Crystal  Symmetry  System  Functional  Remark  Result
Zr0.5La0.5Ge  Pnma  random mixed crystal  DFT (r2SCAN)  -  mixing energy 111.1 meV per atom; alloy interaction parameter 0.889 eV per shared site; net spin magnetization 0.00 μB/atom; mass density 6.80 g/cm3; unit-cell volume increase over the Vegard value 1.2 %
Ga0.633Mo0.367As  F-43m  random mixed crystal  DFT (r2SCAN)  The cell didn't keep the structure that is given, since its atoms moved up to 1.0 Å from their sites, so its values are those of a distorted form  mixing energy 28.0 meV per atom; alloy interaction parameter 0.241 eV per shared site; net spin magnetization 0.08 μB/atom; mass density 5.72 g/cm3; unit-cell volume increase over the Vegard value -2.5 %
Pt0.857Mo0.143S2  P-3m1  random mixed crystal  r²SCAN+rVV10  -  mixing energy 31.8 meV per atom; alloy interaction parameter 0.779 eV per shared site; net spin magnetization 0.06 μB/atom; mass density 7.13 g/cm3; unit-cell volume increase over the Vegard value 2.2 %
Mn0.75Rh0.25Sn2  I4/mcm  random mixed crystal  DFT (r2SCAN)  -  mixing energy 5.7 meV per atom; alloy interaction parameter 0.092 eV per shared site; mass density 8.13 g/cm3; unit-cell volume increase over the Vegard value 0.0 %
Ga0.75Mo0.25P  F-43m  random mixed crystal  DFT (r2SCAN)  -  mixing energy 76.1 meV per atom; alloy interaction parameter 0.811 eV per shared site; mass density 4.41 g/cm3; unit-cell volume increase over the Vegard value -0.2 %
(In0.896Al0.104)2O3  R-3c  random mixed crystal  DFT (r2SCAN)  -  mixing energy 33.6 meV per atom; alloy interaction parameter 0.899 eV per shared site; mass density 7.01 g/cm3; unit-cell volume increase over the Vegard value 0.3 %
LuV0.25As0.75O4  I4_1/amd  random mixed crystal  DFT (r2SCAN)  -  mixing energy -0.3 meV per atom; alloy interaction parameter -0.011 eV per shared site; mass density 6.75 g/cm3; unit-cell volume increase over the Vegard value 0.0 %
Au0.746Pt0.254  Fm-3m  random mixed crystal  DFT (r2SCAN)  -  mixing energy 16.8 meV per atom; alloy interaction parameter 0.089 eV per shared site; mass density 19.32 g/cm3; unit-cell volume increase over the Vegard value -0.3 %